Computed values

α-cristobalite SiO2(101) with 2.4 OSiMe3 and 2.4 OH per nm², F atom (in F2N; bonded to N; one of 2 alike) of reacted NF3 (split into CH3F2N (with CH3 from the slab, with no bond to the surface) and F (on Si)), coverage 0.61 per nm²
functional: PBEsol ΔSCF on r2SCAN+rVV10 geometries
remark: its lab check passed, but had no case like this; one of several forms of this termination; other products may be lower
fluorine 1s ionisation energy referred to the adsorbate-free surface's vacuum level after calibration against a single measured line: 691.56 eV